{"compound": "Hf3Nb4N8", "space_group": "#194", "method": "r2SCAN", "magnetic moment [μB per atom]": 0.00}
{"compound": "Cu2SbTe2(01-18) slab", "space_group": "#166", "method": "r2SCAN", "workfunction [eV]": 5.17}
{"compound": "Ga2GeSe2Br2", "space_group": "#166", "method": "r2SCAN+rVV10", "G-modulus [GPa]": 15, "modulus of elasticity [GPa]": 37}
{"compound": "CsAg2VO4", "space_group": "#121", "method": "r2SCAN+rVV10", "electron effective mass for density of states calculations [m_0]": 1.48, "hole density-of-states effective mass [m_0]": 1.56, "smallest splitting between the lowest and next conduction bands near the conduction band minimum [eV]": 1.00, "lightest principal electron mass [m_0]": 0.83, "heaviest principal electron mass [m_0]": 1.06, "splitting between the spin-up and spin-down conduction band minima [eV]": 0.00}
{"compound": "Ca2Y3Ge3", "space_group": "P63/mcm", "system": "(0001) surface", "method": "r2SCAN", "workfunction [eV]": 2.54}
{"compound": "KBa6TaSi6F42", "space_group": "R-3", "method": "r2SCAN", "G-modulus [GPa]": 25, "modulus of elasticity [GPa]": 63}
{"compound": "Li2TiCl6", "space_group": "#148", "method": "r2SCAN+rVV10", "atomic volume [Å³ per atom]": 20.9}
{"compound": "Cu2Mg13O16", "space_group": "#12", "method": "r2SCAN+U+rVV10", "compression modulus [GPa]": 141}
{"compound": "Co8Ir15Zn9", "space_group": "#187", "method": "r2SCAN", "compression modulus [GPa]": 245}
{"compound": "Al2W3N6", "space_group": "#193", "method": "r2SCAN, at 300 K with vibrations", "vibrationally corrected r²SCAN volume at room temperature [Å³ per atom]": 9.80}
{"compound": "Ba5Ni2Bi", "space_group": "I4/mcm", "system": "(211) surface", "method": "r2SCAN", "surface energy [J m⁻²]": 0.36}
{"compound": "Sm6Ge2RuS14", "space_group": "#4", "method": "r2SCAN", "atomic volume [Å³ per atom]": 21.8}
{"compound": "CsSr5N10", "space_group": "#123", "method": "PBEsol", "E_form [eV/atom]": -0.55}
{"compound": "Rb3BO4", "space_group": "#14", "method": "HSE06", "E_form [eV/atom]": -1.64}
{"compound": "C15 HfCr2(110) slab", "method": "r2SCAN", "surface energy [J m⁻²]": 2.20}
{"compound": "Mg32BeV7O40", "space_group": "#83", "method": "r2SCAN+U", "remark": "the magnetic order is undecided", "highest magnetic moment on any atom [Bohr magnetons]": 2.23, "magnetization [T]": 0.05, "E(lowest non-FM order) − E(FM) [meV per magnetic atom]": -37}
{"compound": "RbSbO2", "space_group": "#15", "method": "r2SCAN+rVV10", "mass per unit volume [g cm⁻³]": 4.92, "atomisation energy per atom [eV/atom]": 4.01}
{"compound": "CsTiTaW7Si18N36", "space_group": "P-6m2", "method": "r2SCAN", "atomic volume [Å³ per atom]": 13.3}
{"compound": "Ti2TaSn2C2", "space_group": "#166", "method": "r2SCAN", "magnetic moment [μB per atom]": 0.00}
{"compound": "CsSi3P2", "space_group": "C2/m", "method": "r2SCAN+rVV10", "mass per unit volume [g cm⁻³]": 3.24, "ΔE vs. competing phases [meV/atom]": 21, "atomisation energy per atom [eV/atom]": 4.06}
{"compound": "orthorhombic LaInO3", "space_group": "Pnma", "system": "(100) surface", "method": "r2SCAN", "H2 adsorption energy ΔE_ads in the molecular state from r2SCAN [eV]": -0.13}
{"compound": "Zr2ReAl3", "space_group": "#194", "method": "r2SCAN", "E_form [eV/atom]": -0.57}
{"compound": "Zn4As2Se(110) slab", "space_group": "#122", "method": "r2SCAN+rVV10", "remark": "perhaps lowered by a distortion", "surface energy [J m⁻²]": 0.54}
{"compound": "Cs3AgTe", "space_group": "#62", "method": "r2SCAN+rVV10", "G-modulus [GPa]": 4, "modulus of elasticity [GPa]": 11}
{"compound": "TlGe52Bi", "space_group": "R3m", "system": "(0001) surface", "method": "r2SCAN", "surface energy [J m⁻²]": 1.05}
{"compound": "VW5Ir2Pt4", "space_group": "I-4m2", "method": "r2SCAN", "magnetic moment [μB per atom]": 0.00}
{"compound": "SrGa12O19 (strontium hexagallate)", "space_group": "#194", "method": "r2SCAN", "E_form [eV/atom]": -2.17}
{"compound": "Rb2MgHfO2F4", "space_group": "#123", "method": "DD-RSH-CAM with spin-orbit coupling", "calculated E_g^dir − E_g (DD-RSH-CAM) [eV]": 0.57}
{"compound": "Sc3O", "space_group": "#164", "system": "oxygen self-interstitial", "method": "r2SCAN", "binding energy (BE) of one additional O atom [eV]": 6.29, "ΔV_rel(O_i) [Å³]": -4.3, "change in total magnetic moment of the cell on adding one O atom [Bohr magnetons]": 0.00}
{"compound": "Sr9Fe5WO21", "space_group": "#12", "method": "r2SCAN+U", "relative mass loss Δm/m_0 for the first O2 release step [%]": 1.5}
{"compound": "Ru11TcO47Br", "space_group": "#1", "method": "optB86b-vdW", "E_form [eV/atom]": -0.79}
{"compound": "LiAl2O2N", "space_group": "#26", "method": "r2SCAN+rVV10", "G-modulus [GPa]": 77, "modulus of elasticity [GPa]": 193}